| crystal | space group | method | result |
|---|---|---|---|
| MnAuInTe3 | Pnma | r2SCAN+rVV10 | shortest Au–Te distance 2.62 Å; shortest Mn–Te distance 2.75 Å; shortest Au–In distance 2.81 Å |
| Rh4IrIn5 | P4/mmm | r2SCAN | shortest Rh–In distance 2.77 Å; shortest Ir–In distance 2.80 Å |
| CaCoPoO5 | C2/c | r2SCAN+U | shortest Co–O distance 1.92 Å; shortest Po–O distance 2.03 Å; shortest Ca–O distance 2.36 Å |
| Ba3Lu2O5Te | P4/mmm, #123 | r2SCAN | shortest Lu–O distance 2.07 Å; shortest Ba–O distance 2.72 Å; shortest Ba–Te distance 3.64 Å |
| BaRhPtSn2 | P4/nmm, #129 | r2SCAN | shortest Rh–Sn distance 2.66 Å; shortest Pt–Sn distance 2.73 Å; shortest Ba–Rh distance 3.55 Å |
| Sr3Lu2O5Br2 | I4/mmm, #139 | r2SCAN | shortest Lu–O distance 2.07 Å; shortest Sr–O distance 2.60 Å; shortest Lu–Br distance 3.05 Å |
| Hf2Zr3TiN6 | C2/m, #12 | r2SCAN | shortest Ti–N distance 2.22 Å; shortest Hf–N distance 2.23 Å; shortest Zr–N distance 2.27 Å |
| Na2ScPaS4 | P2/m, #10 | r2SCAN | shortest Sc–S distance 2.65 Å; shortest Pa–S distance 2.73 Å; shortest Na–S distance 2.82 Å |